Computed values

1. BaMnWO6 (P312), +2% uniaxial strain along [11-20], other dimensions held: HSE06 average distance from each atom to its closest neighbor 1.993 Å, minimum distance from Ba to its nearest neighbors 2.703 Å, longest Ba bond length in the first coordination shell 2.732 Å